{"compound": "hydroxylated α-cristobalite SiO₂(101) (single silanols, 4.9 OH/nm²)", "system": "C atom (in C9H24HfN3; bonded to 3 H and C; one of 3 alike) of the adsorbed product of the step O-H* + Hf(NEtMe)4 → O-Hf(NEtMe)3* + HNEtMe, θ = 0.61 nm⁻²", "method": "HSE06 ΔSCF on r²SCAN+rVV10 geometries", "remark": "not checked against measurements; the product may have lower forms", "C 1s BE shift referenced to C attached to 3 H and one C in TEMAHf vapor [eV]": -0.20}